Au4SbAs [#99] by DFT (r2SCAN) → calculated E_g 0.00 eV